Computed values

Calculations on a (001) slab of SnTe5 (space group P2/m, monoclinic) with r²SCAN yield a surface formation energy of 0.09 J m⁻².

Calculations on a (113) slab of CeHfNi2 (space group Amm2, orthorhombic) (NSP calculation) with r²SCAN yield a surface formation energy of 1.57 J m⁻².

Calculations on a (100) slab of Be3Co (space group P4/mmm, tetragonal) with r²SCAN yield a surface formation energy of 2.48 J m⁻².

Calculations on the (11-23) surface of Fe4AlSi3 (space group R3) with r²SCAN yield a surface formation energy of 1.97 J m⁻².

Calculations on a (01-15) slab of SbSc5Te4 (space group R-3m, rhombohedral) with r²SCAN yield a surface formation energy of 0.76 J m⁻².

Calculations on a (010) slab of FeGaLa2O6 (space group P21/c, monoclinic) with r2SCAN+U yield a surface formation energy of 1.24 J m⁻².

With r2SCAN+rVV10, we obtain for a (10-2) slab of ClSeTi (space group P21/m, monoclinic) a surface formation energy of 0.25 J m⁻².

Calculations on a (11-20) slab of Al2Ir3Ti (space group P-3m1, trigonal) with r²SCAN yield a surface formation energy of 1.70 J m⁻².

With r²SCAN, we obtain for the (100) surface of CuCr2S4 (space group Fd-3m) a surface formation energy of 0.74 J m⁻².

With r2SCAN+U, we obtain for a (10-1) slab of CaMn3O14P4 (space group P21/c, monoclinic) a surface formation energy of 0.80 J m⁻².

Calculations on a (100) slab of Be7Cd16MoO24 (space group Pm, monoclinic) with r²SCAN (remark: perhaps lowered by a distortion) yield a surface formation energy of 0.74 J m⁻².

With r²SCAN, we obtain for a (201) slab of Al5IrSc (space group P4/mmm, tetragonal) a surface formation energy of 1.68 J m⁻².

With r²SCAN, we obtain for a (01-18) slab of AlCdSbTe (space group R3m, rhombohedral) a surface formation energy of 0.43 J m⁻².

With r²SCAN, we obtain for a (230) slab of Cu2Se4TiZn (space group Pmn21, orthorhombic) a surface formation energy of 0.34 J m⁻².

Calculations on the (20-1) surface of La3RuGe3 (space group C2/m) with r²SCAN yield a surface formation energy of 0.63 J m⁻².

Calculations on a (130) slab of La2Pd4Zn5 (space group Fmmm, orthorhombic) with RPBE yield a surface formation energy of 0.83 J m⁻².

With r2SCAN+rVV10, we obtain for the (041) surface of CaAg2Bi2 (space group Cmcm) a surface formation energy of 0.68 J m⁻².

With LDA, we obtain for a (101) slab of FeIn3 (space group P42/mnm, tetragonal) (NSP calculation) a surface formation energy of 1.31 J m⁻².

Calculations on the (11-1) surface of Hg2InBi5 (space group Cm) with r2SCAN+rVV10 (remark: perhaps lowered by a distortion) yield a surface formation energy of 0.43 J m⁻².

Calculations on a (100) slab of orthorhombic AgInS2 with r²SCAN yield a surface formation energy of 0.44 J m⁻².

Calculations on a (100) slab of NiOsSb6 (space group C2/m, monoclinic) (NSP calculation) with r2SCAN+rVV10 yield a surface formation energy of 1.05 J m⁻².

Calculations on a (10-10) slab of Er3In3Rh2 (space group P-62m, hexagonal) with r²SCAN yield a surface formation energy of 1.20 J m⁻².

With r²SCAN, we obtain for a (041) slab of AuGa2Tm (space group Cmcm, orthorhombic) a surface formation energy of 1.14 J m⁻².

Calculations on the (100) surface of La3TiO (space group Pm-3m) with GGA-PBEsol yield a surface formation energy of 0.93 J m⁻².